{"formula": "NaTa3O8", "sg": "Ibam", "case": "Mn on Ta's site, site 8j at 0.24 0.26 0", "xc": "r2SCAN with HSE06 band edges", "(+/0) level relative to the valence band maximum [eV]": 0.80, "donor ionization energy (+/0) [eV]": 3.44, "acceptor ionization energy (0/-) [eV]": 1.22, "(0/-) level's depth below the conduction band minimum [eV]": 3.02, "(-/2-) level relative to the valence band maximum [eV]": 2.54, "(-/2-) level's depth below the conduction band minimum [eV]": 1.69}
{"formula": "barium titanium fluoride BaTiF6", "sg": "R-3m", "case": "Ga-on-Ti substitution (Ga_Ti)", "xc": "r2SCAN with HSE06 band edges", "remark": "further charges may be stable", "acceptor ionization energy (0/-) [eV]": 2.62, "(0/-) level's depth below the conduction band minimum [eV]": 4.10}
{"formula": "orthorhombic GeS", "sg": "Pnma", "case": "native Ge interstitial (Ge_i)", "xc": "HSE06", "remark": "further charges may be stable", "(4+/2+) level relative to the valence band maximum [eV]": 0.06, "(4+/2+) level's depth below the conduction band minimum [eV]": 1.63, "(2+/0) level relative to the valence band maximum [eV]": 0.74, "(2+/0) level's depth below the conduction band minimum [eV]": 0.95}
{"formula": "calcium bismuth gallium oxide Ca2BiGaO6", "sg": "P21/c", "case": "O vacancy (V_O), Wyckoff position 4e at (0.26, 0.7, 0.05)", "xc": "DD-RSH-CAM", "remark": "further charges may be stable", "(2+/+) level relative to the valence band maximum [eV]": 2.48, "(2+/+) level's depth below the conduction band minimum [eV]": 1.13, "(+/0) level relative to the valence band maximum [eV]": 2.55, "donor ionization energy (+/0) [eV]": 1.06}
{"formula": "Sr2GeO4", "sg": "P21/c", "case": "As on Ge's site", "xc": "r2SCAN with HSE06 band edges", "(+/-) level relative to the valence band maximum [eV]": 4.03, "(+/-) level's depth below the conduction band minimum [eV]": 1.49}
{"formula": "AgK2Sb3O9", "sg": "Pn-3", "case": "K vacancy (V_K)", "xc": "r2SCAN with HSE06 band edges", "remark": "further charges may be stable", "acceptor ionization energy (0/-) [eV]": 1.26, "(0/-) level's depth below the conduction band minimum [eV]": 1.66}
{"formula": "kesterite Cu2ZnGeS4", "sg": "I-4", "case": "Ge on Zn's site", "xc": "HSE06", "remark": "further charges may be stable", "(2+/+) level relative to the valence band maximum [eV]": 0.69, "(2+/+) level's depth below the conduction band minimum [eV]": 1.22, "(+/0) level relative to the valence band maximum [eV]": 0.79, "donor ionization energy (+/0) [eV]": 1.11}
{"formula": "HfO2", "sg": "Pca21", "case": "Al on Hf's site next to Sr on Hf's site", "xc": "r²SCAN", "remark": "the host may rearrange around Al_Hf–Sr_Hf(+3); the host may rearrange around Al_Hf–Sr_Hf(0)", "(3+/0) level relative to the valence band maximum [eV]": -0.25}